Computed values

1. HfMoC (space group No. 157), Si atom occupying a C lattice site (Si_C) (site 1 of 2), 1 out of 9: PBEsol ΔE_sub 2.57 eV